Simulation summary

Q: What does B2GP-PLYP-D3(BJ)//ωB97X-D3(BJ) give for the gas-phase dipolar dissociation e⁻ + W(CO)3 → W(CO)2⁻ + CO⁺ + e⁻ (remark: not checked against measurements)?
A: The thermochemical onset at 0 K is 15.42 eV.

Q: What does PBE0-D3(BJ)//ωB97X-D3(BJ) give for the gas-phase dissociative ionization e⁻ + Hnacnac → CH3NC(CH3)CHC(CH3)NH⁺ (rearranged) + CH3 + 2 e⁻ (parent molecule: N,N'-dimethyl-2,4-pentanediimine (enamine))?
A: The thermochemical onset at 0 K is 7.70 eV.

Q: What does CCSD(T)//ωB97X-D3(BJ) give for the gas-phase dissociative electron attachment e⁻ + ZnEt(NMe2) → ZnEt⁻ + NMe2 (remark: not checked against measurements)?
A: The thermochemical onset at 0 K is 2.31 eV.

Q: What does B2GP-PLYP-D3(BJ)//ωB97X-D3(BJ) give for the gas-phase dissociative electron attachment e⁻ + YH2(NH2) → YH(NH2) + H⁻ (remark: not checked against measurements)?
A: The thermochemical onset at 0 K is 2.45 eV.

Task: estimate the PBE0-D3(BJ)//ωB97X-D3(BJ) result for the gas-phase dissociative ionization e⁻ + AlH(NHtBu) → AlH⁺ + NHtBu + 2 e⁻ (remark: not checked against measurements).
Answer: thermochemical onset at 0 K 10.98 eV

Q: What does CCSD(T)//ωB97X-D3(BJ) give for dissociative ionization of gaseous TaCl3Br into TaCl3 + Br⁺ + 2 e⁻ by electron impact (remark: not checked against measurements; includes a large, rough spin-orbit shift; a ground state's spin is unsure)?
A: The thermochemical onset at 0 K is 15.27 eV.

Task: estimate the ωB97M-V//ωB97X-D3(BJ) result for the gas-phase dissociative electron attachment e⁻ + CuCp(CO) → Cu(CO) + Cp⁻ (remark: not checked against measurements).
Answer: thermochemical onset at 0 K 2.03 eV

Q: What does CCSD(T)//ωB97X-D3(BJ) give for the gas-phase dissociative electron attachment e⁻ + GeCl(OEt) → GeCl + OEt⁻ (remark: not checked against measurements)?
A: The thermochemical onset at 0 K is 2.36 eV.

Q: What does ωB97M-V//ωB97X-D3(BJ) give for the gas-phase ion-pair formation e⁻ + Al(dmae) → Al⁺ + dmae⁻ + e⁻ (dmae: 2-dimethylaminoethoxo) (remark: not checked against measurements)?
A: The thermochemical onset at 0 K is 9.24 eV.

Q: What does CCSD(T)//ωB97X-D3(BJ) give for the electron-impact fragmentation of YI2(OH) gas into the positive ion YI2⁺ and the negative ion OH⁻ (remark: not checked against measurements)?
A: The thermochemical onset at 0 K is 10.42 eV.

Task: estimate the r2SCAN-D4//ωB97X-D3(BJ) result for the gas-phase dissociative electron attachment e⁻ + Ru(allyl)I(CO)2 → RuI(CO)2 + allyl⁻ (remark: not checked against measurements).
Answer: thermochemical onset at 0 K 1.99 eV

Task: estimate the ωB97M-V//ωB97X-D3(BJ) result for the gas-phase electron-impact dissociative ionization Mg(OAc) + e⁻ → OAc⁺ (rearranged) + Mg + 2e⁻ (remark: not checked against measurements).
Answer: thermochemical onset at 0 K 11.07 eV

Q: What does r2SCAN-D4//ωB97X-D3(BJ) give for the gas-phase dissociative electron attachment e⁻ + InCl2(OSiMe3) → InCl2⁻ + OSiMe3 (remark: not checked against measurements)?
A: The thermochemical onset at 0 K is 0.26 eV.

Q: What does B2GP-PLYP-D3(BJ)//ωB97X-D3(BJ) give for the gas-phase ion-pair formation e⁻ + Mg(vinyl)Cl → Mg(vinyl)⁺ + Cl⁻ + e⁻ (remark: not checked against measurements)?
A: The thermochemical onset at 0 K is 7.99 eV.

Task: estimate the ωB97M-V//ωB97X-D3(BJ) result for the gas-phase ion-pair formation e⁻ + PtO(OH)2 → Pt(OH)2⁺ + O⁻ + e⁻ (remark: not checked against measurements; unsure, as CCSD(T) disagrees; a ground state's spin is unsure).
Answer: thermochemical onset at 0 K 10.98 eV

Q: What does B2GP-PLYP-D3(BJ)//ωB97X-D3(BJ) give for the dissociation of gas-phase SnF4(AsH3) on electron capture into neutral F and a loose fragment complex of overall formula SnF3(AsH3)⁻ (remark: not checked against measurements)?
A: The thermochemical onset at 0 K is 0.59 eV.